Formula & Symmetry & Case & Method & Remark & Result & experimental value \\
\hline
CuBiO$_{3}$ & R$\bar{3}$c, No. 167 & - & SevenNet-0 (machine-learned potential) & without LO-TO splitting & maximum zone-center phonon frequency (no LO-TO splitting) 452 cm⁻¹ & - \\
NiGeAs & F$\bar{4}$3m, No. 216 & - & DFT-PBEsol & - & theoretical electronic band gap 0.0 eV & - \\
Al$_{6}$Te$_{3}$Se$_{2}$S & - & 2D slab & PBE+D3(BJ) & - & reciprocal of the direction-averaged inverse hole effective mass 1.874 m₀ & - \\
ordered Sn$_{0.25}$Ge$_{0.375}$Si$_{0.375}$ & Pm, No. 6 & - & DFT-PBE & doubtful & average DOS within approximately ±0.2 eV of the Fermi level 0.063 states/eV per atom & - \\
Mn3SSe2 & C2/m & - & DFT (LDA) & - & highest spin moment of any atom 3.891 μ_B & - \\
Ga8Se5S3 & P3m1 & - & MACE-MPA-0+D3(BJ) (machine-learned potential) & - & modulus of rigidity (Hill average) 21.92 GPa; E$_{VRH}$ 55.26 GPa; C11 100.8 GPa; C12 31.42 GPa; C13 12.97 GPa; C33 52.91 GPa & - \\
Ag$_{2}$PdPbO$_{4}$ & I$\bar{4}$m2, No. 119 & pressure: 1.5 GPa & DFT-PBE & - & average DOS within approximately ±0.2 eV of the Fermi level 0.459 states/eV per atom & - \\
TcO2 & P42/mnm & - & optB86b-vdW & - & formation energy -1.6 eV atom⁻¹ & TcO2 (P21/c): formation enthalpy = -433.3 kJ/mol, or -1.497 eV/atom (298 K) \\
cubic zirconium oxysulfide & - & - & revPBE & - & theoretical electronic band gap 2.5 eV & - \\
AgCuSn$_{2}$ & Pnnm, No. 58 & - & DFT-PBEsol & - & average DOS within approximately ±0.2 eV of the Fermi level 0.335 states/eV per atom & - \\
NaLaTi2O6 & Fm-3m & at 12 GPa & PET-MAD-S 1.6 (machine-learned potential) & - & modulus of rigidity (Hill average) 123.9 GPa; E$_{VRH}$ 317.2 GPa; C11 446.3 GPa; C12 138.4 GPa; C44 107.1 GPa & - \\
cubic boron antimonide & - & - & MACE-MPA-0+D3(BJ) (machine-learned potential) & - & atomic volume 18 Å³/atom & - \\
Al2PAs & R3m & +4.5% biaxial strain in the (0001) plane & RPBE & - & atomic volume 24 Å³/atom & - \\
RbTlBi2O4 & C2 & +2% uniaxial strain along [100] & DFT-PBE & doubtful & lattice parameter b 9.911 Å; lattice parameter c 5.929 Å; maximum first-shell O–neighbour separation r$_{max}$ 2.311 Å & - \\
Al2Se2ClBr & Pmm2 & -2.4% biaxial strain in the (001) plane & PBE+D3(BJ) & - & a 3.445 Å; lattice parameter b 5.048 Å; lattice parameter c 7.560 Å; ρ 4.133 g/cm^3; nearest-neighbor distance averaged over all atoms 2.449 Å; shortest Al–neighbor distance in the first coordination shell 2.361 Å & - \\
Ba$_{2}$TiSnO$_{6}$ & P4/mmm, No. 123 & ε$_{biax}$ = +3% in the (001) plane, all other strains zero & rigid-ion Morse (force field) & - & strain energy 24.20 meV/atom; average in-plane stress (tensile positive) 8.855 GPa & - \\
NbRu$_{2}$Co & P4/mmm, No. 123 & - & DFT-PBEsol & - & average DOS within approximately ±0.2 eV of the Fermi level 1.105 states/eV per atom; average v$_{F}$ 3.811 10⁵ m/s & - \\
B2 cobalt aluminide & Pm$\bar{3}$m, No. 221 & lattice fixed to that of CoFe & DFT-PBEsol & without LO-TO splitting & maximum zone-center phonon frequency (no LO-TO splitting) 358 cm⁻¹ & - \\
ordered AlSe$_{0.5}$S$_{0.5}$ & P$\bar{6}$m2, No. 187 & ε$_{biax}$ = -2.25% in the (0001) plane, all other strains zero & GW (G0W0@PBE) & - & theoretical minimum vertical band gap 3.222 eV & - \\
ZrWSi2 & Pmmm & - & PET-OMAD-S (machine-learned potential) & - & atomic volume 16 Å³/atom & - \\
Al$_{5}$GaSb$_{6}$ & P31m, No. 157 & - & DFT-PBE & - & bulk modulus K 49 GPa & - \\
YScN2 & P4/mmm & - & PET-OMat-S (machine-learned potential) & - & formation energy -1.8 eV atom⁻¹ & - \\
CrF$_{3}$ (chromium(III) fluoride) & R$\bar{3}$c, No. 167 & - & WC & - & magnetization M 0.8 μ_B/atom & - \\
ordered Si$_{0.5}$Ge$_{0.5}$ & Ama2, No. 40 & -1% [010] uniaxial strain & HSE06@PBE & - & theoretical electronic band gap 0.9 eV & Si0.5Ge0.5 (alloy, amorphous): optical gap = 1.43 eV (film, hydrogenated a-Si,Ge:H, about 50 at.% Ge, magnetron sputtered, Tauc plot) \\